Within G0W0@ωB97X-D3(BJ)//ωB97X-D3(BJ), gaseous Si(CH2SiMe3)(OMe)3 (name: trimethoxy(trimethylsilylmethyl)silane) (remark: not checked against measurements) is found to have a BE of occupied level 27 (levels counted from the highest, degeneracies grouped) of 31.6 eV.